First-principles data

At the r²SCAN+rVV10//rev-vdW-DF2 level, the reaction SiF* + H* → HF* + Si* on Si-terminated C49-TiSi2(021) (axes a < c < b) (remark: the same calculation in rev-vdW-DF2 missed its lab check) shows an energy barrier measured from the isolated adsorbed reactants of 2.45 eV.